Simulation summary

Calculations on HgZn3Se3S (Cm) with HSE06 yield a calculated minimum direct energy gap of 1.79 eV.
Calculations on TiVO4 (C2/m) with r²SCAN+U yield a calculated minimum direct energy gap of 1.26 eV.
With r²SCAN+U+rVV10, we obtain for CoMoF7 (P-3) a calculated minimum direct energy gap of 1.40 eV.
Calculations on LiScTe2 (R-3m) with HSE06 yield a calculated minimum direct energy gap of 2.08 eV and a calculated band gap including spin-orbit coupling of 0.92 eV.
Calculations on Sr4Y4Mn2Fe3Zr3O24 (Cc) with HSE06 yield a calculated minimum direct energy gap of 2.10 eV.
With HSE06, we obtain for Ag2AlIO6 (Fm-3m) a calculated minimum direct energy gap of 2.05 eV and a calculated band gap including spin-orbit coupling of 1.34 eV.
With r²SCAN+U+rVV10, we obtain for MoF4 (P21/c) a calculated minimum direct energy gap of 1.79 eV.
With HSE06, we obtain for Fe3CrC2O4F12 (Cm) a calculated minimum direct energy gap of 3.81 eV.
Calculations on Hf2GeO6 (P-1) with r²SCAN yield a calculated minimum direct energy gap of 4.99 eV.
With r²SCAN+U, we obtain for Li3MnAl2NbO7 (P3m1) a calculated minimum direct energy gap of 1.47 eV.
Calculations on SrZrO3 (P63/mmc) with r²SCAN yield a calculated minimum direct energy gap of 2.20 eV.
With HSE06, we obtain for B5C36N5 (P1) a calculated minimum direct energy gap of 0.52 eV.